Calculated properties

formula; space group; method; computed band-gap energy [eV]
O6PuW; #148; DFT-HSE06; 2.0
K2NiO2; #139; DFT-HSE06; 4.0
LiS4Tl2U; #10; DFT-HSE06; 1.6
Fr2NpS3; #15; DFT-HSE06; 2.0
AlIrO4; Cmmm; DFT-HSE06; 1.1
Mg3SeTe2; #9; DFT-HSE06; 3.2
Ca2Cu3ZnGe4; P-4m2; DFT-r2SCAN; 0.0
RhBr2Cl; Fddd; r2SCAN+rVV10; 1.7
MgCdSe2; Pmn21; DFT-HSE06; 1.9
LiNb7O12; #14; DFT-HSE06; 0.6
BrCl3Pu; #63; DFT-HSE06; 1.9
C6H4N2O2S3; #14; DFT-HSE06; 4.1